Computed values

[r2SCAN+rVV10] cesium hexabromobismuthate(III) (Cs3BiBr6) (space group P42/m): static k value = 8.3
[r2SCAN+rVV10] Na2AgBi (space group Cmcm): static k value = 18.5